DFT results

| Formula | Symmetry | Case | Theory | Remark | Result |
|---|---|---|---|---|---|
| CrIr2Pd intermetallic | R-3m, no. 166 | (11-20) facet, 8.0 Å film | MS-B86bl | doubtful: it includes the strain energy of another functional's geometry | surface formation energy 2.7 J/m^2 |
| nickel zirconium tin oxide (Ni2ZrSnO6) | R3, no. 146 | neutral Zr self-interstitial, 40-atom cell | r²SCAN | not the ground state | net μ_spin per cell 14 Bohr magnetons; max. atomic spin moment ms 1.604 Bohr magnetons |
| BaAu2InSn intermetallic | P4/nmm, no. 129 | - | PET-MAD-S 1.6 (machine-learned potential) | - | volume per atom 26 Å^3/atom |
| TaWCr2 intermetallic | Fm-3m, no. 225 | - | PBEsol+DMFT | - | largest long-lived d-shell local moment in the paramagnetic state 0.149 Bohr magnetons; highest instantaneous on-site magnetic moment of the d electrons 1.855 Bohr magnetons; quasiparticle mass enhancement factor m*/mb 1.177 |
| ordered Zr0.25Ti0.75Se2 | P-3m1, no. 164 | - | OFR2 | doubtful: it includes the strain energy of another functional's geometry | ΔHf -1.3 eV/atom |
| barium copper oxide (Ba2Cu3O5) | Immm, no. 71 | (010) facet, 5.9 Å film | r2SCAN+rVV10 | - | electronic density of states near the Fermi level (within about 0.2 eV) 0.517 states/eV per atom |
| LiLa2FeO6 | R-3 | - | vdW-DF-C09 | not the ground state | max. atomic spin moment ms 2.324 Bohr magnetons |
| hafnium zirconium selenide (HfZr2Se4) | P1, no. 1 | - | r²SCAN | - | ΔHf -1.5 eV/atom |
| Ag4SiSe4 | Cm, no. 8 | Co on the Ag site (site 2 of 3), 1 in 16 | HSE06 | doubtful: it includes the strain energy of another functional's geometry | ΔE_sub 0.4 eV |
| Mn2Fe intermetallic | C2/c, no. 15 | (001) facet, 3.9 Å film | r²SCAN | - | electronic density of states near the Fermi level (within about 0.2 eV) 1.060 states/eV per atom |
| InTeS | Cmcm | (110) surface, 11.3 Å film | LDA | - | vacuum work function 5.1 eV |
| La3Ag2NiGa3 intermetallic | P-62m, no. 189 | - | PBEsol | - | theoretical energy gap 0.0 eV |